DFT results

formula & space group & theory & remark & softest optical mode frequency at q = 0 (negative if unstable) [1/cm] \\
\hline
monoclinic AlInB2Sb4 & Cm, #8 & PET-OMat-S (machine-learned potential) & - & 26.74 \\
monoclinic AgW3Ta & Cm, #8 & PET-OMAD-S (machine-learned potential) & - & 60.53 \\
orthorhombic NiCo2Fe3 & Cmmm, #65 & MACE-MPA-0 (machine-learned potential) & doubtful: it relaxed to a cell whose proportions differ from the given one's by over 8% & 90.82 \\
rhombohedral Al3Ga2P4As & R3m, #160 & DFT-PBEsol & - & 54.00 \\
orthorhombic Cd2BeSSe2 & Imm2, #44 & PET-OMat-S (machine-learned potential) & - & 43.62 \\
rhombohedral W4Nb & R-3m, #166 & MACE-MPA-0 (machine-learned potential) & - & 155.2 \\
TaNb2CN2 & Immm & PET-OMat-S (machine-learned potential) & - & 100.9 \\
HfNiSi2 & Pmn21 & SevenNet-l3i5 (machine-learned potential) & - & 85.98 \\
orthorhombic GaTi2Si & Pmc21, #26 & SevenNet-l3i5 (machine-learned potential) & - & 116.4 \\
hexagonal AlNbTiC & P63mc, #186 & DFT-PBE & - & 86.04 \\
monoclinic PtPdTe2 & P21/m, #11 & PET-OMat-S (machine-learned potential) & - & 51.45 \\
monoclinic ordered Mg0.5Zn0.5Br2 & C2/m, #12 & PBE+D3(BJ) & - & 70.33 \\
rhombohedral ordered PbS0.6Te0.4 & R-3m, #166 & PET-MAD-S 1.6 (machine-learned potential) & - & 27.33 \\
Ti2HfCN2 & Immm & PET-MAD-S 1.6 (machine-learned potential) & - & 164.2 \\
In2Ga2AlP5 & R3m & DFT-PBE & - & 44.67 \\
monoclinic MoTiSi2 & P21/m, #11 & PET-OMat-S (machine-learned potential) & doubtful: it relaxed to a cell whose proportions differ from the given one's by over 8% & 156.2 \\
tetragonal MoTiN & I41md, #109 & MACE-MPA-0 (machine-learned potential) & - & 125.7 \\
monoclinic MoGeSi & C2/m, #12 & MACE-MPA-0 (machine-learned potential) & - & 155.2 \\
orthorhombic ZnAgCa2 & Amm2, #38 & PET-MAD-S 1.6 (machine-learned potential) & - & 97.08 \\
trigonal ordered W0.5Mo0.5N & P-3m1, #164 & DFT-PBEsol & - & 141.5 \\
orthorhombic CuNiCo & Imm2, #44 & PET-OMat-S (machine-learned potential) & - & 166.0 \\
FeNbO4 & Cmmm & MACE-MPA-0 (machine-learned potential) & not the ground state & -105.0 \\
orthorhombic Al2Ni2Co & Imm2, #44 & SevenNet-0 (machine-learned potential) & doubtful: it relaxed to a cell whose proportions differ from the given one's by over 8% & 135.5 \\
tetragonal AlFe6AsN2 & I-42m, #121 & PET-OMat-S (machine-learned potential) & - & 98.09 \\
monoclinic ordered Sb2Se0.5Te2.5 & C2/m, #12 & PET-MAD-S 1.6 (machine-learned potential) & - & 34.44 \\
trigonal Al6NiCo2Ru3 & P-3m1, #164 & SevenNet-0 (machine-learned potential) & - & 77.19 \\
trigonal GeSi2C2Sn & P3m1, #156 & MACE-MPA-0 (machine-learned potential) & - & 70.00 \\
Ta2VW3 & Cmmm & PET-MAD-S 1.6 (machine-learned potential) & - & 51.30 \\
monoclinic BiSb3Se2Te4 & Cm, #8 & MACE-MPA-0+D3(BJ) (machine-learned potential) & - & 44.88 \\
BaSrHf2O6 & I-42m & MACE-MPA-0 (machine-learned potential) & - & -40.52 \\
hexagonal MoSiC2 & P63mc, #186 & PET-OMAD-S (machine-learned potential) & - & 64.76 \\
Sc4AlN5 & C2/m & SevenNet-0+D3(BJ) (machine-learned potential) & - & 179.9 \\